BaF10Mg3Yb [P2_1/c], temperature: 300
functional: Boltzmann equation in r²SCAN
mean width of the phonons, as a share of their frequency, in r2SCAN at 300 K: 8.1 %

O7Pt2Y2 [Pnma]
functional: r²SCAN
lattice thermal conductivity in its best direction at 300 K by the Boltzmann equation in r2SCAN: 6.65 W/(m K)

molybdenum diboride [R-3m], spin-orbit: if heavy
functional: r²SCAN
logarithmic mean energy of the phonons that couple in r2SCAN, with any correction for spin-orbit coupling: 25.4 meV
London penetration depth without defects in r2SCAN, with any correction for spin-orbit coupling: 45 nm
coherence length without defects in r2SCAN, with any correction for spin-orbit coupling: 82 nm
spread of the superconducting gap over the Fermi surface in r2SCAN, with any correction for spin-orbit coupling: 74 %
product of λ and the phonons' mean square energy in r2SCAN, with any correction for spin-orbit coupling: 980 meV²

Hg2I2Mg2Te3 [I-4m2]
functional: r²SCAN+rVV10
formation energy: -0.7 eV per atom

Fe2Zn [Cmcm]
functional: r²SCAN
density: 7.96 g/cm³
energy above competing phases: 51 meV/atom
cohesive energy: 3.56 eV/atom
states at Fermi level: 0.51 per eV per atom

ordered CsSn0.5Ge0.5 [I-4c2]
functional: r²SCAN
density: 4.38 g/cm³
energy above competing phases: 18 meV/atom
cohesive energy: 2.47 eV/atom

yttrium tungstate [Pba2]
functional: r²SCAN0
electronic permittivity: 2.88

InO [I4/mmm]
functional: r²SCAN
density: 5.96 g/cm³
energy above competing phases: -5 meV/atom
cohesive energy: 4.17 eV/atom

Lu2Cu4O5 [P21/m]
functional: r²SCAN
net magnetic moment: 0.0 μB per atom

NaCl-type lutetium monotelluride
functional: r²SCAN+rVV10
bulk modulus: 75 GPa

(-1 1 1) ruthenium monophosphide surface [P-1]
functional: r²SCAN
surface energy: 1.5 J/m²

InSbSn2 [R3m]
functional: r²SCAN
bulk modulus: 42 GPa

BiO6PbYZr [P-1]
functional: r²SCAN+rVV10
volume: 15 Å³ per atom

Bi2Nb3Te5 [I-43m], temperature: 300
functional: r²SCAN+rVV10
lattice thermal conductivity in its best direction at 300 K by the Boltzmann equation in r2SCAN: 7.04 W/(m K)
mean lattice thermal conductivity with one isotope of each element at 300 K by the Boltzmann equation in r2SCAN: 7.31 W/(m K)
share of the heat-carrying phonons' scattering that is by four-phonon collisions at 300 K by the Boltzmann equation in r2SCAN: 1.5 %
free path beyond which half of the heat is carried at 300 K by the Boltzmann equation in r2SCAN: 115.6 nm
lattice thermal conductivity along a at 300 K by the Boltzmann equation in r2SCAN: 7.04 W/(m K)
lattice thermal conductivity along b at 300 K by the Boltzmann equation in r2SCAN: 7.04 W/(m K)

In4MgP4Te [Imm2]
functional: r²SCAN+rVV10
net magnetic moment: 0.0 μB per atom

AgAs2MgTm [P3m1], carriers: holes
functional: PBEsol, with HSE06's band energies
hole mobility from full matrix elements, along the best axis: 240 cm²/(V s)
hole mobility in the basal plane, where the crystal is tetragonal, trigonal or hexagonal: 240 cm²/(V s)
hole mobility along c, where the crystal is tetragonal, trigonal or hexagonal: 150 cm²/(V s)
weighted hole mobility, the mobility times the density-of-states mass to the power 3/2: 93 cm²/(V s)
momentum relaxation time of holes: 43 fs
size of the Seebeck coefficient with 10¹⁸ holes per cm³, by that model: 390 μV/K

AsFe3 [Cmcm]
functional: r²SCAN
net magnetic moment: 2.0 μB per atom

TiWSi4 [F222], spin-orbit: if heavy
functional: the Boltzmann equation for a metal (r²SCAN, scaled by Ziman's formula, with PBEsol's spin-orbit correction)
phonon-limited resistivity at 77 K by Ziman's formula in r2SCAN, with any correction for spin-orbit coupling: 2.61 μΩ cm

gold monochloride [P3_221]
functional: DD-r²SCANH with spin-orbit coupling
theoretical band gap: 5.0 eV

F7PSi [Pmn2_1]
functional: HSE
theoretical band gap: 7.7 eV

In3Se4 [C2/m]
functional: r²SCAN+rVV10
volume: 25 Å³ per atom

Ga3Pt2 [P-3m1]
functional: r²SCAN
phonon-limited resistivity at 300 K along the best direction in r2SCAN: 18.21 μΩ cm
ratio of the highest to the lowest resistivity by direction in r2SCAN: 2.24
phonon-limited resistivity at 77 K by Ziman's formula: 4.73 μΩ cm
rise of the phonon-limited resistivity with temperature at 300 K in r2SCAN: 0.344 % per K
Drude lifetime of the electrons at 300 K in r2SCAN: 7.4 fs
plasma energy in r2SCAN: 5.43 eV

AsTeZr [P4/nmm]
functional: isotropic Eliashberg theory in r²SCAN
remark: relaxed again to a c axis 7% longer than its try's
superconducting temperature by isotropic Eliashberg theory: 0.0 K

HfMoO4 [C2/m], temperature: 300
functional: r²SCAN+U
share of the heat-carrying phonons' scattering that is by four-phonon collisions at 300 K by the Boltzmann equation in r2SCAN+U: 4.5 %
free path beyond which half of the heat is carried at 300 K by the Boltzmann equation in r2SCAN+U: 47.0 nm